Calculations on an O atom (bonded to 1 In and 2 Ga at 1.85 to 2.28 Å) in amorphous InGaZnO4 with a low mass density of 5.53 g cm⁻³ (defect-free quenched configuration #4) with r2SCAN with semicore states (remark: such values missed their lab check; a learned potential made the glass) yield a ¹⁷O quadrupolar coupling constant C_Q of 5.64 MHz.